Q: What does RPBE//rev-vdW-DF2 give for CH3CHCH(ads) on the mixed Ni–Si termination of NiSi(010) (unit cell edges b < a < c) (remark: the same calculation in rev-vdW-DF2 missed its lab check)?
A: The formation energy (against CH4(g) and H2(g)) is 2.87 eV.

Task: estimate the hybrid DFT (HSE06) result for nitrogen substituting for oxygen near the interface of amorphous SiO2 on amorphous InGaZnO4 (1.3 Å into the amorphous InGaZnO4 from interface 1, at a site bonded to 1 Ga + 2 In, Fermi level at the VBM of amorphous InGaZnO4, against N2 molecules and O2 molecules) (remark: one site in one model; includes a wider rearrangement of the stack; not converged with the cell's size; not checked against measurements).
Answer: formation energy (charge +3) -0.48 eV and formation energy (charge +2) 1.35 eV

Q: What does rev-vdW-DF2 give for Ni(PF3)2 adsorbed on the (10-11) facet of Ni2Al3 with Al as the terminating layer (remark: this method missed its lab check)?
A: The formation energy (against Ni(s), HF(g), PH3(g) and H2(g)) is -5.94 eV.

Q: What does hybrid DFT (HSE06) give for interstitial Ga near the interface of amorphous Al2O3 on amorphous InGaZn4O7 (0.2 Å into the amorphous Al2O3 from interface 1, bonded to 4 O at charge +3, bonded to 3 O + 2 Zn at charge +1, Fermi level at the VBM of amorphous InGaZn4O7, against α-Ga) (remark: one site in one model; a hybrid's energy for a metal is a doubtful reference; not checked against measurements)?
A: The formation energy (charge +2) is -3.56 eV and the formation energy (charge +1) is -1.56 eV.

Task: estimate the RPBE//rev-vdW-DF2 result for Ni(CH3CH(CH2)CH3)(tmeda)Cl adsorbed on Al-terminated NiAl(100) (tmeda: tetramethylethylenediamine) (remark: the same calculation in rev-vdW-DF2 missed its lab check; some starts fell apart, so it may be short-lived).
Answer: formation energy (against Ni(s), CH4(g), NH3(g), HCl(g) and H2(g)) 10.67 eV

Q: What does RPBE//rev-vdW-DF2 give for adsorbed RhF2 on RhAl(110) (mixed Al/Rh termination, Cl precoverage 3.0 nm⁻²) (supercell area of 1.01 nm²) (remark: the same calculation in rev-vdW-DF2 missed its lab check on clean surfaces)?
A: The formation energy (against Rh(s), HF(g) and H2(g)) is 0.12 eV and the change in adsorption energy from the clean surface (positive if weaker) is 0.06 eV.

Q: What does r2SCAN+rVV10//rev-vdW-DF2 give for SiH2CH3* on Mo3Si(110) (Si-terminated) with 17.7 Mo per nm² pre-adsorbed (supercell area of 1.35 nm²) (remark: the same calculation in rev-vdW-DF2 missed its lab check on clean surfaces; an adsorbed state may be short-lived)?
A: The formation energy (against CH4(g), SiH4(g) and H2(g)) is -1.87 eV and the change in adsorption energy from the clean surface (positive if weaker) is -0.67 eV.

Q: What does HISS give for As on the Si site near the interface of Si4O5N2 on Si(001) (1.6 Å into the amorphous Si4O5N2 from interface 2, at a site bonded to 1 N + 3 O, Fermi level at the VBM of Si, against grey As and Si) (remark: one site in one model; includes a wider rearrangement of the stack; not checked against measurements)?
A: The formation energy (charge 0) is 5.02 eV and the formation energy (charge -1) is 6.49 eV.

Q: What does DFT (r2SCAN) give for oxygen vacancy near the SiO2/Si(111) interface (2.2 Å into a-SiO2 from interface 2, 2 Si neighbors, EF = E_VBM(Si), O2 molecule reference) (remark: one site in one model; the carrier is trapped on other atoms nearby; its rebonding leaves an atom further out short of a bond; not checked against measurements)?
A: The formation energy (charge +1) is 6.35 eV.

Q: What does DFT (r2SCAN) give for interstitial O near the Al2O3/Al0.25Ga0.75N(0001) interface (0.9 Å into the amorphous Al2O3 from interface 1, the Ga face, (0001), of Al0.25Ga0.75N against Al2O3, bonded to 3 Al at charge +1, bonded to 3 Al at charge -2, Fermi level at the VBM of Al0.25Ga0.75N, against O2 molecules) (remark: one site in one model; not checked against measurements)?
A: The formation energy (charge -1) is 1.82 eV and the formation energy (charge -2) is 2.85 eV.

Q: What does DFT (r2SCAN) give for amorphous indium gallium oxide (In:Ga = 1:1 in atomic ratio) with interstitial oxygen (site whose q = 0 relaxed structure is a peroxide, cation distances 1.90 Å (Ga), 2.18 Å (In) and 2.53 Å (In) for one O, 2.13 and 2.43 Å (both In) for the other, n-type limit with EF at the CBM, ½O2 reservoir) (remark: a learned potential made the glass; not checked against measurements, and a related check on crystals missed; a single hole may be bound too weakly; one site in one model; a lower form of another sort isn't counted)?
A: The formation energy (charge -1) is 0.12 eV.

Task: estimate the optB88-vdW//rev-vdW-DF2 result for H(ads) on Al3Ta(110) (Al termination, I precoverage 2.9 nm⁻²) (supercell area of 1.4 nm²) (remark: the same calculation in rev-vdW-DF2 missed its lab check on clean surfaces).
Answer: formation energy (against H2(g)) -0.26 eV and change in adsorption energy from the clean surface (positive if weaker) -0.31 eV

Task: estimate the r2SCAN+rVV10//rev-vdW-DF2 result for CF2C(O)O adsorbed on the Rh (100) facet (remark: the same calculation in rev-vdW-DF2 missed its lab check).
Answer: formation energy (against H2O(g), CH4(g), HF(g) and H2(g)) 3.60 eV

Q: What does hybrid DFT (HSE06) give for near-interface V_O in a ZrO2/SiO2/Si(001) heterostructure (0.1 Å into the amorphous SiO2 from interface 3, the second interface of SiO2 with ZrO2, at a site bonded to 3 Zr, Fermi level at the VBM of Si, against O2 molecules) (remark: one site in one model; not checked against measurements)?
A: The formation energy (charge +1) is 5.29 eV and the formation energy (charge 0) is 5.72 eV.

Task: estimate the rev-vdW-DF2 result for AlClI3 adsorbed on Al/Cu-terminated η2-CuAl(001) (axes b < c < a) (remark: this method missed its lab check).
Answer: formation energy (against Al(s), HCl(g), HI(g) and H2(g)) -6.97 eV

Task: estimate the HISS result for interstitial carbon close to the interface of nitridated SiO2 on the polar faces of 4H-SiC (5.6 Å into the amorphous SiO2 from interface 1, the Si face, (0001), of 4H-SiC against nitrided SiO2, bonded to 1 O + 1 Si at charge +2, bonded to 1 O + 2 Si at charge -1, Fermi level at the VBM of 4H-SiC, against graphite) (remark: one site in one model; includes a wider rearrangement of the stack; not converged with the cell's size; not checked against measurements).
Answer: formation energy (charge +2) 4.64 eV

Q: What does RPBE//rev-vdW-DF2 give for AlClF adsorbed on Al-terminated D023-ZrAl3(110) (remark: the same calculation in rev-vdW-DF2 missed its lab check)?
A: The formation energy (against Al(s), HCl(g), HF(g) and H2(g)) is -3.15 eV.

Task: estimate the RPBE//rev-vdW-DF2 result for H adatom on Mo(321) precovered with 1.2 C6H6 per nm² (supercell area of 1.67 nm²) (remark: the same calculation in rev-vdW-DF2 missed its lab check on clean surfaces).
Answer: formation energy (against H2(g)) -0.70 eV

Q: What does HISS give for interstitial O near the a-HfO2/a-In2O3 interface (depth 1.4 Å in a-In2O3 from interface 1, q = +2: 2 In and 1 O neighbours, q = -2: 4 In neighbours, EF = E_VBM(a-In2O3), referenced to gas-phase O2) (remark: one site in one model; not checked against measurements)?
A: The formation energy (charge 0) is 0.64 eV.

Q: What does HISS give for Cl at an interstitial site in amorphous In-Ga-Zn oxide (In:Ga:Zn = 2:1:1 at. ratio) (at a site where it relaxes in charge state -1 to a chloride ion with one Cl–Zn bond of 2.30 Å and two Cl–In bonds of 2.74 and 2.85 Å, Fermi level at the CBM, relative to ½Cl2) (remark: a learned potential made the glass; not checked against measurements; one site in one model; includes a lasting rearrangement of the glass)?
A: The formation energy (charge -1) is -1.72 eV.

Q: What does HSE06+D3(BJ) give for W replacing Hf near the interface of amorphous HfO2 on a single WS2 layer (2.3 Å into the amorphous HfO2 from interface 1, at a site bonded to 6 O, Fermi level at the VBM of monolayer WS2, against bcc W and hcp Hf) (remark: one site in one model; not converged with the cell's size; a hybrid's energy for a metal is a doubtful reference; not checked against measurements)?
A: The formation energy (charge +2) is 1.49 eV.

Q: What does r2SCAN+rVV10//rev-vdW-DF2 give for CHOH on the Ru(10-15) surface at a trimethylenemethane precoverage of 2.2 nm⁻² (1.35 nm² cell, tmm: trimethylenemethane) (remark: the same calculation in rev-vdW-DF2 missed its lab check on clean surfaces; the layer rearranges into a lower form than its reference; the layer has a lower arrangement that the search missed; the search may have missed a lower arrangement of the layer)?
A: The formation energy (against CH4(g), H2O(g) and H2(g)) is 0.95 eV and the change in adsorption energy from the clean surface (positive if weaker) is 0.04 eV.

Task: estimate the DFT (r2SCAN) result for N substituting for O near the interface of SiO2 on Si3N4 (0.3 Å into the amorphous SiO2 from interface 2, at a site bonded to 2 Si, Fermi level at the VBM of amorphous Si3N4, against N2 molecules and O2 molecules) (remark: one site in one model; not checked against measurements).
Answer: formation energy (charge +1) 7.22 eV, formation energy (charge 0) 5.23 eV and formation energy (charge -1) 5.12 eV

Q: What does r2SCAN+rVV10//rev-vdW-DF2 give for CCHCHCHO adsorbed on the Pt (111) facet (remark: the same calculation in rev-vdW-DF2 missed its lab check)?
A: The formation energy (against CH4(g), H2O(g) and H2(g)) is 4.94 eV.